Calculated properties

Calculations on Cl at the fcc Rh Σ7 (321)[-111] symmetric tilt GB (substituting for Rh 1.5 Å from the boundary plane, one solute atom per 0.81 nm²) with DFT (r2SCAN) (remark: this method missed its lab check) yield a segregation energy from substitutional solution in bulk rhodium (negative when the solute is bound) of -0.87 eV.
With r2SCAN+rVV10, we obtain for the reaction O-H* + SiMe3(OEt) → O-SiMe3* + EtOH (first ligand exchange) on hydroxylated monoclinic HfO2(-111), with 2.3 terminal OH and 2.3 bridging OH per nm² (1.31 nm² cell) (remark: this method missed its lab check on barriers; a higher saddle may lie on the way; other bonds change too) an activation energy from an intermediate of 0.88 eV, an energy of the transition state above the separated reactants of -0.54 eV, a reverse barrier relative to an intermediate state of 0.77 eV and an overall reaction barrier, maximum energy rise from any state to a subsequent state, including product desorption of 1.12 eV.
Calculations on Ni at the Rh position (Ni(Rh)) in RhAl in Pm-3m with RPBE (remark: not checked against measurements) yield a ΔEf relative to the most stable Ni site (Rh-rich limit set by E_f = 0 for a native defect) of 1.14 eV, a ΔEf relative to the most stable Ni site (Al-rich limit set by E_f = 0 for a native defect) of 0.00 eV and an E_f − E_f,min for Ni sites at mid-range chemical potentials of 0.00 eV.
Calculations on the gas-phase dissociative electron attachment e⁻ + iPrCpH → iPrCp + H⁻ (parent molecule: 1-isopropylcyclopentadiene) with r2SCAN-D4//ωB97X-D3(BJ) (remark: not checked against measurements) yield a thermodynamic threshold (T = 0 K) of 2.53 eV.
Calculations on interstitial carbon at the asymmetric 48.9° Σ51 boundary (1 -4 0)/(-10 -2 7) in body-centred cubic molybdenum (site ranked 50 of 123 from the most stable by a learned potential, 0.81 solute atoms per nm²) with DFT-PBEsol (remark: not checked against measurements) yield an E_seg relative to the most stable site in bulk Mo (negative if bound) of -1.19 eV.
With r2SCAN+rVV10, we obtain for tetragonal ZrO2 in P42/nmc with Gd at 6.25% and Ce at 3.12% of the cation sites and O vacancies at 1.56% of the O sites for charge neutrality (stress-free, one quasi-random Zr29Gd2CeO63 cell) (remark: not checked against measurements) an ε∞ (mean) of 5.11.
Calculations on a C atom (bonded to 3 H and N; C-N 1.48 Å; one of 4 alike) of gaseous tris(dimethylamido)aluminium dimer ([Al(NMe2)3]2) (isolated molecule) with r2SCAN+rVV10 yield a C-H bond distance of 1.09 Å.
With ωB97M-V//ωB97X-D3(BJ), we obtain for the gas-phase dissociation As(SH)3⁺ → As(SH)2⁺ + SH (remark: not checked against measurements) a dissociation energy at 0 K of 1.08 eV.